Computed values

Crystal	Space group	System	Functional	Remark	Result
Chevrel-phase Mo6SnS8	-	[0001] axis strained uniaxially by +0.8%	GFN1-xTB (tight binding)	-	density of states within about 0.4 eV of the Fermi level 0.600 states/eV per atom; energy relative to the unstrained cell 0.603 meV/atom; uniaxial stress, positive in tension 1.338 GPa
Mo1 O6 Re1	Cmmm	(100)-plane biaxial strain: +1.5%	DFT (PBE)	doubtful	density of states within about 0.4 eV of the Fermi level 0.228 states/eV per atom; energy relative to the unstrained cell 9.226 meV/atom
As1 Ga2 N1	Cm	(001)-plane biaxial strain: -0.5%	DFT-LDA	-	density of states within about 0.4 eV of the Fermi level 0.076 states/eV per atom
Co3NiSi8	R-3m	-3% biaxial strain in the (0001) plane, other dimensions held	r2SCAN meta-GGA	-	density of states within about 0.4 eV of the Fermi level 0.231 states/eV per atom